Calculated properties

Within RPBE//r²SCAN+rVV10, bare Rh(100) following chlorine adsorption, 13.9 × 10¹⁴ cm⁻² Cl added (1.15 nm² supercell) (remark: a rebuilt layer, which a real surface needn't reach; r2SCAN+rVV10 missed its lab check on level shifts; r2SCAN+rVV10's magnetism here may be an artefact) is found to have a work function of 6.57 eV and a change in work function from the unmodified surface of 1.65 eV. A free-standing 0.71 nm thick (001) film of Al3Ru2 [#139] (slab of 5 atomic layers cleaved to leave Al 1.26 Å above the underlying Ru plane on each face) was studied in PBEsol on rescaled r²SCAN geometries (remark: this method missed its lab check on elements' work functions), where its work function equals 3.40 eV. Within RPBE on rescaled r²SCAN geometries, a free-standing 1.91 nm thick (111) film of TaN [#225] (15 atomic planes, top and bottom surfaces terminated by tantalum) (remark: this method missed its lab check on elements' work functions) is found to have a work function of 4.78 eV. Within PBEsol on rescaled r²SCAN geometries, a free-standing 1.16 nm thick (110) film of Ta2Si [#140] (slab of 11 atomic layers cleaved to leave Ta 0.75 Å above the underlying Si plane on each face) (remark: this method missed its lab check on elements' work functions) is found to have a work function of 4.05 eV.